{"formula": "1T-SnSe2", "sg": "P-3m1", "case": "(0001) surface, Se termination above Sn, from the bulk band edges", "xc": "r2SCAN+rVV10", "ionization energy [eV]": 6.27}
{"formula": "Ba3Se4I2", "sg": "C2/c", "case": "(110) surface, BaI termination above Se, from the bulk band edges", "xc": "r2SCAN+rVV10", "ionization energy [eV]": 4.34}
{"formula": "half-Heusler TmNiBi", "case": "(100) surface, TmBi termination above Ni, from the bulk band edges", "xc": "HSE06 hybrid DFT", "remark": "4f levels left out", "ionization energy [eV]": 3.37}
{"formula": "vacancy-ordered double perovskite Rb2ZrCl6", "sg": "Fm-3m", "case": "(110) surface, ending in half a plane of Cl over Rb2ZrCl2, from the bulk band edges", "xc": "HSE06 hybrid DFT", "ionization energy [eV]": 8.23}
{"formula": "CuIn5S8", "sg": "F-43m", "case": "(110) surface, ending in half a plane of In2S4 over CuIn3S4, from the bulk band edges", "xc": "r2SCAN meta-GGA", "ionization energy [eV]": 5.77}
{"formula": "BiMnO(AsO4)", "sg": "P-1", "case": "(001) surface, a half layer of O termination above Mn, from the bulk band edges", "xc": "HSE06 hybrid DFT", "ionization energy [eV]": 6.72}
{"formula": "monoclinic SiAs", "sg": "C2/m", "case": "(20-1) surface, ending in As over 2 As, from the bulk band edges", "xc": "r2SCAN+rVV10", "ionization energy [eV]": 5.05}
{"formula": "Na2PtSe2", "sg": "Cmc21", "case": "(010) surface, ending in Se over Na, from the bulk band edges", "xc": "r2SCAN meta-GGA", "ionization energy [eV]": 4.33}
{"formula": "CsHg5Cl11", "sg": "C2/m", "case": "(110) surface, Cl termination above Hg (out of HgCl) and Cl, from the bulk band edges", "xc": "r2SCAN+rVV10", "ionization energy [eV]": 7.58}
{"formula": "SrBi2Ta2O9", "sg": "Aea2", "case": "(010) surface, a half layer of O termination above Bi, from the bulk band edges", "xc": "r2SCAN meta-GGA", "ionization energy [eV]": 6.13}
{"formula": "Sb4Se3S3", "sg": "P21/m", "case": "(10-1) surface, Se termination above Se, from the bulk band edges", "xc": "HSE06 hybrid DFT", "ionization energy [eV]": 6.04}
{"formula": "Bi2Cu2O2TeS", "sg": "P4mm", "case": "(102) surface, O termination above Cu and Te, from the bulk band edges", "xc": "r2SCAN meta-GGA", "ionization energy [eV]": 4.42}
{"formula": "Sr2Cu2ZnO2S2", "sg": "I4/mmm", "case": "(103) surface, a half layer of ZnO termination above Sr, from the bulk band edges", "xc": "r2SCAN meta-GGA", "ionization energy [eV]": 3.26}
{"formula": "Rb2Pb4O7", "sg": "P-1", "case": "(010) surface, Rb2PbO2 termination above O, from the bulk band edges", "xc": "r2SCAN meta-GGA", "ionization energy [eV]": 4.44}
{"formula": "CsTi2Cl7", "sg": "P21/m", "case": "(001) surface, CsCl3 termination above Ti2Cl, from the bulk band edges", "xc": "r2SCAN+U+rVV10", "ionization energy [eV]": 5.93}
{"formula": "orthorhombic BiF3", "case": "(010) surface, F termination above BiF, from the bulk band edges", "xc": "r2SCAN meta-GGA", "ionization energy [eV]": 8.68}
{"formula": "SrAl4O7", "sg": "Pmn21", "case": "(100) surface, a half layer of SrO termination above Al, from the bulk band edges", "xc": "HSE06 hybrid DFT", "ionization energy [eV]": 7.34}
{"formula": "SnSbBS4", "sg": "P21", "case": "(10-1) surface, Sn termination above S, from the bulk band edges", "xc": "HSE06 hybrid DFT", "ionization energy [eV]": 5.69}
{"formula": "BaMn2Bi2", "sg": "I4/mmm", "case": "(001) surface, ending in half a plane of Ba over Bi, from the bulk band edges", "xc": "HSE06 hybrid DFT", "ionization energy [eV]": 1.94}
{"formula": "Zn4P6N12Se", "sg": "I-43m", "case": "(211) surface, a half layer of N termination above N, from the bulk band edges", "xc": "HSE06 hybrid DFT", "ionization energy [eV]": 7.59}
{"formula": "Cs3Tl2Cl9", "sg": "R-3c", "case": "(01-12) surface, a half layer of Cl termination above Cs, from the bulk band edges", "xc": "HSE06 hybrid DFT", "ionization energy [eV]": 8.04}
{"formula": "Ba2LaRuO6", "sg": "C2/m", "case": "(001) surface, a half layer of La termination above O, from the bulk band edges", "xc": "r2SCAN meta-GGA", "ionization energy [eV]": 2.50}
{"formula": "melilite-type Ca2ZnGe2O7", "case": "(110) surface, GeO termination above 2 O, from the bulk band edges", "xc": "r2SCAN meta-GGA", "ionization energy [eV]": 6.52}
{"formula": "Cu2MgSiTe3S", "sg": "Cm", "case": "(001) surface, a half layer of Cu termination above 2 Te, from the bulk band edges", "xc": "HSE06 hybrid DFT", "ionization energy [eV]": 5.04}
{"formula": "La4Cu3MoO12", "sg": "P21/m", "case": "(100) surface, ending in 4 O over 2 Cu, from the bulk band edges", "xc": "HSE06 hybrid DFT", "ionization energy [eV]": 6.59}
{"formula": "BaGe7P12", "sg": "R-3", "case": "(10-11) surface, ending in Ge over P, from the bulk band edges", "xc": "r2SCAN meta-GGA", "ionization energy [eV]": 5.29}
{"formula": "Hf2ON2", "sg": "I4/mmm", "case": "(101) surface, N termination above Hf, from the bulk band edges", "xc": "r2SCAN meta-GGA", "ionization energy [eV]": 5.22}
{"formula": "celestine (SrSO4)", "sg": "Pnma", "case": "(001) surface, O termination above O and Sr, from the bulk band edges", "xc": "r2SCAN meta-GGA", "ionization energy [eV]": 7.81}
{"formula": "Ba7Sn(BO3)6", "sg": "R-3", "case": "(10-11) surface, BO termination above BaO2, from the bulk band edges", "xc": "r2SCAN meta-GGA", "ionization energy [eV]": 5.78}
{"formula": "orthorhombic GdAlO3", "case": "(100) surface, 2 O termination above Gd, Al2O2, Gd, 2 O, 2 O, Gd and Al2O, from the bulk band edges", "xc": "r2SCAN meta-GGA", "ionization energy [eV]": 7.00}
{"formula": "Nb2Se9", "sg": "P-1", "case": "(1-10) surface, Se termination above Se and Se, from the bulk band edges", "xc": "r2SCAN+rVV10", "ionization energy [eV]": 4.95}
{"formula": "AgCuHgSiS4", "sg": "I-4", "case": "(112) surface, S termination above AgCuHgSi, from the bulk band edges", "xc": "r2SCAN meta-GGA", "ionization energy [eV]": 6.50}